Calculated properties

r²SCAN on r²SCAN+rVV10 geometries predicts that an O atom (bonded to C; accepting an H bond from O) of gaseous 2,2,6,6-tetramethyl-3,5-heptanedione (enol) (Hthd) (isolated molecule) has an initial-state Bader charge of O (no core hole) of -1.18 e and an atoms-in-molecules (AIM) charge on O with the core vacancy present and its charge counted of -0.70 e.
HSE06-D3(BJ)//r²SCAN+rVV10 gives the reaction H* + H* → H2(g) (recombinative desorption) at neighbouring atoms of two dimers in one row (Si-H and Ge-H) on otherwise clean Si₀.₅Ge₀.₅(001)-2×1 with its in-plane lattice constant fixed to that of Si (strain −2.0%) (in-plane supercell area 2.36 nm²) (remark: not checked against measurements; includes a rearrangement after desorption; its electronic state is in doubt; one random arrangement of the alloy) an E_des (product) of -0.24 eV.
LAK on r²SCAN geometries predicts that an O atom (bonded to 3 In; 3.85 Å from the defect) at an O vacancy holding one H (charge +1; as H on metal; the missing O was bonded to 3 In; nearest metals In at 1.9 Å, In at 2.0 Å, In at 2.9 Å, In at 3.6 Å and In at 3.7 Å) in amorphous In₂O₃ (remark: such values missed their lab check; a learned potential made the glass) has a C_Q (e²qQ/h) of ¹⁷O of 4.43 MHz.
PBEsol gives Ru migration by the interstitial mechanism in HfO2 [Pca21] (path: the lowest for long-range travel along one line, charge +2) (remark: a rival form or path lies close; not checked against measurements) a migration volume (positive if pressure raises the barrier) of -1.5 Å³, a strain derivative of the migration barrier for biaxial strain in the (001) plane (tensile positive) of 70 meV/% and a change in migration barrier per unit tensile strain, uniaxial stress along [100] of 65 meV/%.
RPBE//rev-vdW-DF2 predicts that the reaction PH3* → PH2* + H* on Si-terminated Mo3Si(110) (remark: not checked against measurements) has a reaction energy with each species adsorbed separately of 0.27 eV.
transition-state theory on r²SCAN+rVV10 predicts that the reaction OH* + benzotriazole → C6H4N3* + H2O on amorphous Al₂O₃ surface with an OH density of 7.2 nm⁻² (lateral cell area 1.11 nm², under 10 Pa of gas) (remark: not checked against measurements; one patch of a glass that a learned potential made; other bonds change too; the slab has a lower form) has an E_a,des of the gaseous product at 250 °C (Arrhenius) of 0.75 eV, a log10 of the attempt frequency for desorption of the volatile product in s⁻¹ at 250 °C of 17.3 and a base-10 logarithm of the product desorption rate constant in s⁻¹ at 250 °C of 10.0.
rev-vdW-DF2 gives a stack of α-In2Se3-type Ga2Se3 (fourfold side down), α-In2Se3-type Ga2Se3 (fourfold side down) and α-In2Se3-type Ga2Se3 (fourfold side up) (bottom to top) in AbBcA BaAcB AcBbA stacking (sites labeled bottom to top, uppercase for anions and lowercase for cations) (remark: not checked against measurements; rough, as the gap is nearly or fully closed) a VBM relative to the vacuum level above of -5.033 eV and a vacuum-aligned CBM (top-side vacuum reference) of -4.986 eV.
ωB97M-V//ωB97X-D3(BJ) predicts that gaseous InBr3(C2H4) (name: tribromo(ethylene)indium) has a Br 4p AO contribution to the ionized MO (vertical ionization) of 99 % and an RMS radius of the orbital vacated by vertical ionization of 1.9 Å.
RPBE//r²SCAN+rVV10 gives the reaction SiH2Cl2(g) → SiH2Cl* + Cl* (dissociative adsorption) at the two atoms of one dimer (bare Si and bare Si) on Si(001) 2×1 surface, H-terminated away from the reaction site, with one Ga atom immediately beneath the site (in-plane supercell area 2.36 nm²) (remark: r2SCAN+rVV10 missed its lab check on barriers) an activation barrier relative to the adsorbed state of 0.31 eV, an E_TS relative to separated reactants of 0.55 eV, a ΔE‡_rev of 1.64 eV and an overall activation energy, largest rise from any state to a later one of 0.55 eV.
r²SCAN+rVV10//rev-vdW-DF2 predicts that the dissociation of adsorbed CHNH into adsorbed CH and NH on the Al-terminated Al₃Ti(110) surface (remark: the same calculation in rev-vdW-DF2 missed its lab check) has an E_a from the adsorbed reactant of 0.48 eV.
LAK on r²SCAN geometries predicts that an O atom (bonded to 1 Ga and 2 Zn; 2.47 Å from the defect) at an O vacancy holding two H (charge +2; as one H on metal and a hydroxyl; the missing O was bonded to 1 In, 2 Ga and 1 Zn; nearest metals Ga at 1.7 Å, Ga at 2.2 Å, In at 2.4 Å, Zn at 2.5 Å and Zn at 3.6 Å) in amorphous indium gallium zinc oxide with an atomic ratio of In:Ga:Zn = 1:2:1 (remark: such values missed their lab check; a learned potential made the glass) has a C_Q (e²qQ/h) of ¹⁷O of 3.95 MHz.
rev-vdW-DF2 predicts that Ru(CH₃C(O)CHC(CH₂)O)(acac)* → Ru(acac)* + CH₃C(O)CHC(CH₂)O* on the Ru(101̄1) surface (acac: acetylacetonate) (remark: this method puts whole depositions too far uphill; close to its periodic image, so may depend on the cell's size) has a reaction energy with each species adsorbed separately of -0.50 eV.